DFT results

Formula	Space group	Functional	Result	experiment
NaN3	I4/mcm	r²SCAN, of the electrons alone, at long wavelengths	refractive index 1.645; birefringence 0.295	NaN3 (R-3m): refractive index 1.52 (along c), size of the birefringence 0.36 (at 589 nm)
VThN3	#161	r²SCAN, of the electrons alone, at long wavelengths	refractive index 3.730; birefringence 0.605	-
NaOH	#8	r²SCAN, of the electrons alone, at long wavelengths	refractive index 1.503; birefringence 0.022	NaOH (orthorhombic, Cmcm): refractive index 1.47 (at 589 nm, middle principal value)
VCu3Se4	#215	r²SCAN, of the electrons alone	refractive index 2.783; birefringence 0.000	-
PbHfO3	R3m	r²SCAN, of the electrons alone, at long wavelengths	refractive index 2.317; birefringence 0.034	-
BaBr2Cl4	#12	r²SCAN, of the electrons alone	refractive index 1.903	-
CoBaNaH6	#129	r²SCAN, of the electrons alone, at long wavelengths	refractive index 1.881; birefringence 0.054	-
WNbKO6	#1	r²SCAN, of the electrons alone, at long wavelengths	refractive index 2.072; birefringence 0.084	-
Ti3O8H4	#5	r²SCAN, of the electrons alone, at long wavelengths	refractive index 2.266; birefringence 0.247	-
NaCaBO3	C2/m	r²SCAN, of the electrons alone, at long wavelengths	refractive index 1.643; birefringence 0.073	-
Na3SbSeS3	R3m	PBEsol, of the electrons alone	refractive index 2.315; birefringence 0.099	-
Pd2KO3	#166	r²SCAN, of the electrons alone, at long wavelengths	refractive index 2.381; birefringence 0.997	-
AlNa3F6	#14	r²SCAN, of the electrons alone, at long wavelengths	refractive index 1.356; birefringence 0.002	refractive index 1.35 (at 5000 nm), size of the birefringence 0.001 (cryolite, monoclinic, at 589 nm, maximum birefringence)
TaLaSiO6	#149	r²SCAN, of the electrons alone, at long wavelengths	refractive index 1.973; birefringence 0.078	-
Pb(SCN)Cl	Pnma	r²SCAN, of the electrons alone, at long wavelengths	refractive index 2.215; birefringence 0.378	-
BiSbS3	#11	PBEsol, of the electrons alone, at long wavelengths	refractive index 3.693; birefringence 0.467	-
HfRb2F6	#164	r²SCAN, of the electrons alone, at long wavelengths	refractive index 1.460; birefringence 0.016	-
ScHgCsSe3	#63	r²SCAN, of the electrons alone, at long wavelengths	refractive index 2.496; birefringence 0.648	-
MoNbCsO6	#46	r²SCAN, of the electrons alone, at long wavelengths	refractive index 2.232; birefringence 0.177	-
Ca4Si9O19F6	#3	r²SCAN, of the electrons alone, at long wavelengths	refractive index 1.522; birefringence 0.010	-
BeLiAs	#129	r²SCAN, of the electrons alone, at long wavelengths	refractive index 2.843; birefringence 0.319	-
RbIO3	#160	r²SCAN, of the electrons alone, at long wavelengths	refractive index 1.821; birefringence 0.133	-
LiMgBN2	I-4m2	r²SCAN, of the electrons alone	refractive index 1.731; birefringence 0.226	-
FeSiSe	#31	r²SCAN, of the electrons alone	refractive index 4.551; birefringence 0.427	-